FrCdICl2 in P4/mmm, no. 123 | LDA+SOC (remark: doubtful: the cell and its end members may not have kept one structure) | ΔE_mix vs. Pm-3m FrCdCl3 and Pm-3m FrCdI3: 42.27 meV per atom